Ta(CH3)F4 adsorbed on Al-terminated Al3Ta(110) by rev-vdW-DF2 (remark: some starts fell apart, so it may be short-lived) -> shortest bond from adsorbate Ta to surface Ta 2.75 Å, shortest bond from adsorbate Ta to surface Al 3.00 Å, shortest bond from adsorbate F to surface Al 1.80 Å, Ta-C bond length within the adsorbate 2.19 Å, longest C-H bond length within the adsorbate 1.11 Å, longest Ta-F bond length within the adsorbate 2.20 Å